{"formula": "DyTl3", "sg": "Pm-3m", "xc": "r2SCAN", "elastic constant C11 [GPa]": 73.7, "elastic constant C12 [GPa]": 46.8, "elastic constant C44 [GPa]": 21.9}
{"formula": "HLiO3PTl", "sg": "No. 5", "xc": "r²SCAN+rVV10", "elastic constant C46 [GPa]": -2.4}
{"formula": "Ti2Zn5Sn", "sg": "Pbam", "xc": "r2SCAN", "elastic constant C44 [GPa]": 75.0, "elastic constant C55 [GPa]": 78.8, "elastic constant C66 [GPa]": 55.4}
{"formula": "Cr9In7S24", "sg": "No. 8", "xc": "r2SCAN", "elastic constant C11 [GPa]": 116, "elastic constant C12 [GPa]": 46.9, "elastic constant C13 [GPa]": 41.3, "elastic constant C22 [GPa]": 116, "elastic constant C23 [GPa]": 40.5, "elastic constant C33 [GPa]": 126}